formula & case & method & remark & result \\
\hline
SiO2/Si(001) at 1.5% biaxial tensile strain & Si atom (bonded to 4 Si at 2.36 to 2.63 Å; 2.1 Å from the defect's centre; 3.4 Å into the Si from the interface) at a Si vacancy (charge -1; spin moment 1 μB; 2.1 Å into the Si from the interface) in a stack & PBEsol ΔSCF on HSE06 geometries & atoms' shifts narrowly missed their lab check; one small model of the interface; atoms move off their sites; the frozen core made Si's shifts 12% too large in test molecules & initial-state Si 2p binding energy shift relative to the same atom in the defect-free structure -0.69 eV; final-state term of ΔE_B(Si 2p) relative to the same atom in the defect-free model -0.09 eV \\
Si(001) with an overlayer of Si3N4 & Si atom (bonded to 4 N at 1.72 Å; 2.3 Å from the defect's centre; 1.0 Å into the amorphous Si3N4 from the interface) at interstitial H (charge 0; spin moment 1 μB; 0.3 Å into the Si from the interface) in a stack & PBEsol ΔSCF on HSE06 geometries & atoms' shifts narrowly missed their lab check; one small model of the interface; the H stays a proton, with its electrons on the stack's own atoms; the frozen core made Si's shifts 12% too large in test molecules; includes this model's interface dipole & Si 2p initial-state shift with respect to the average binding energy in the interior of the silicon without the defect 0.63 eV; core-hole relaxation contribution to the Si 2p photoelectron binding-energy shift, with zero at the mean line inside the defect-free silicon 1.19 eV \\
pseudomorphic Si0.5Ge0.5 layer on the Si(001) substrate & Si atom (bonded to 2 Si at 2.37 to 2.50 Å and 1 Ge at 2.41 Å; 1.9 Å from the defect's centre; 3.5 Å into the Si0.5Ge0.5 from the interface) at a Si vacancy (charge -1; spin moment 1 μB; 4.9 Å into the Si0.5Ge0.5 from the interface) in a stack & PBEsol ΔSCF on HSE06 geometries & atoms' shifts narrowly missed their lab check; one small model of the interface; the frozen core made Si's shifts 12% too large in test molecules & initial-state Si 2p binding energy shift relative to the same atom in the defect-free structure 0.31 eV \\
amorphous HfO2/amorphous SiO2 heterostructure & Si atom (bonded to 1 H at 1.46 Å and 3 O at 1.60 to 1.64 Å; bonded to the added H; 1.0 Å into the amorphous SiO2 from the interface) at interstitial H (charge -1; 2.3 Å into the amorphous SiO2 from the interface) in a stack & PBEsol ΔSCF on HSE06 geometries & atoms' shifts narrowly missed their lab check; one small model of the interface; the frozen core made Si's shifts 12% too large in test molecules & initial-state part of ΔE_B(Si 2p) w.r.t. the mean E_B of interior sites in amorphous SiO2 with the defect absent -1.26 eV; ΔBE(Si 2p), final-state component, w.r.t. avg. BE inside defect-free a-SiO2 -0.45 eV \\
SiO2 on the polar faces of 4H-SiC & Si atom (bonded to 3 C at 1.84 to 1.85 Å; 2.2 Å from the defect's centre; 1.2 Å into the 4H-SiC from the interface at the Si face (0001) of 4H-SiC) at an O vacancy with added F (charge 0; spin moment 1 μB; 1.0 Å into the amorphous SiO2 from the interface at the Si face (0001) of 4H-SiC) in a stack & PBEsol ΔSCF on HSE06 geometries & atoms' shifts narrowly missed their lab check; one small model of the interface; the frozen core made Si's shifts 12% too large in test molecules & Si 2p initial-state shift with respect to the average binding energy in the interior of the 4H-SiC without the defect 0.16 eV; Si 2p binding energy shift due to final-state effects, relative to the average inside the 4H-SiC with the defect absent -0.21 eV \\